optB88-vdW run on Rh5Sb3 (space group Cmmm) finished: DOS within ~0.2 eV of EF = 0.896 states/eV per atom
r2SCAN run on MgFe2O3 (space group Immm) (remark: doubtful: the run may have ended in a false, metastable or unconverged electronic or spin state) finished: E_f = -1.8 eV per atom
r²SCAN+SOC run on HgIn2SnI4 (space group C2/m) finished: calculated Eg = 1.1 eV
M05-2X run on ordered Sc0.75Al0.25N (space group Cmmm), (001) plane strained biaxially by -1.5% finished: calculated Eg = 4.0 eV
r2SCAN run on Al6BSb7 (space group R3m) finished: mean atomic volume = 28 Å³ per atom
PBEsol run on AlB3As4 (space group R3m), at a pressure of 8 GPa finished: minimum optical phonon frequency ω_min at the Γ point (imaginary modes negative) = 56.83 cm-1
HSE06 run on BeZnSe2 (space group Pmc2_1) finished: calculated Eg = 3.4 eV
SevenNet-l3i5 (machine-learned potential) run on GaAlB2N4 (space group Cm) (remark: without LO-TO splitting) finished: highest optical phonon frequency at Γ = 964 cm-1
SOGGA run on WCu2Ni (space group P4/mmm) finished: mean atomic volume = 12 Å³ per atom
DD-RSH-CAM run on Ga3Al2P5 (space group Imm2) finished: calculated Eg (direct) = 2.381 eV
LDA run on ZnAlGaSe4 (space group I-4) finished: transverse wave speed cT in a polycrystalline solid = 2.370 km s⁻¹, θD^el = 276.7 K
r2SCAN run on La2Al2TeSe3 (space group Pm), constrained to the La2Ga2TeSe3 lattice finished: mean distance to the closest neighbouring atom = 2.685 Å, avg. 1NN shell distance (Al site) = 2.539 Å
PBEsol+DMFT run on AgMn2InTe4 (space group I-42m) finished: largest local d moment surviving at long times in the paramagnet = 4.817 Bohr magnetons, max. d-shell μ_inst = 4.836 Bohr magnetons
PET-OMat-S (machine-learned potential) run on HfZr2RuN4 (space group I4/mmm) (remark: without LO-TO splitting) finished: highest optical phonon frequency at Γ = 587 cm-1
WC run on Rb2KCl3 (space group P-3m1) finished: mean atomic volume = 34 Å³ per atom
LDA (VWN) run on MnCo3Ga4 (space group P4/mmm), +3% uniaxial strain along [001] finished: net magnetic moment μ = 0.3 μ_B/atom
LDA run on Mg2ZnSSe2 (space group P3m1) finished: calculated Eg = 1.8 eV
PBEsol+DMFT run on NbPtIn (space group F-43m) finished: largest local d moment surviving at long times in the paramagnet = 0.000 Bohr magnetons, max. d-shell μ_inst = 1.756 Bohr magnetons
PBEsol run on TiTaInC (space group P6_3mc), constrained to the TiVInC lattice finished: room-temperature resistivity = 17 uOhm cm
LDA run on TiNi3Zn2 (space group P4/mmm) (remark: doubtful: it includes the strain energy of another functional's geometry) finished: E_f = -0.3 eV per atom
HSE06+D3(BJ) run on OsOI2 (space group Immm) finished: calculated Eg = 0.0 eV
PET-OMAD-S (machine-learned potential) run on CaIn4Sb2 (space group R-3m) finished: E_f = -0.2 eV per atom
LDA run on HgZnS2 (space group Pmc21) finished: average electron effective mass = 0.07 m_e
r2SCAN run on MgHgZn2TeSe3 (space group Cm) finished: hole conductivity effective mass (directional harmonic mean) = 0.284 m_e, maximum phonon frequency at Γ (simulation cell) = 298.4 cm-1, formation energy referenced to the I-42m phases of MgHgZn2Se4 and MgHgZn2Te4 = 10.22 meV per atom
PBEsol run on Hf2GaSb3 (space group P-4m2), at a pressure of 3 GPa finished: minimum optical phonon frequency ω_min at the Γ point (imaginary modes negative) = 82.11 cm-1
HSE06 run on BeGeP2 (space group I-42d) finished: calculated Eg = 1.6 eV
PBEsol run on Sc4PS3 (space group Pm-3m) finished: E_f = -1.9 eV per atom
PBEsol+U run on Ti2B (space group R-3m) finished: DOS within ~0.2 eV of EF = 0.916 states/eV per atom, average band velocity magnitude at EF = 2.358 10⁵ m/s
PBE0 run on GaSb-I, strained +2.4% in shear between [001] and [110] finished: calculated Eg (direct) = 1.358 eV, strain energy per atom = 2.367 meV per atom, shear component of the stress tensor = 1.114 GPa; vs experiment: unstrained GaSb (zinc-blende, F-43m): band gap 0.68 eV (direct)
LDA run on AlAsSiSe (space group P3m1), +1% uniaxial strain along [11-20] finished: calculated Eg (direct) = 1.136 eV
LDA run on Pt8Ag (space group I4/mmm) finished: E_f = 0.0 eV per atom
r2SCAN run on Rb2Na2MgZn3P4 (space group Fmm2) (remark: doubtful) finished: direction-averaged optical dielectric constant = 6.983, orientationally averaged refractive index in the long-wavelength limit = 2.643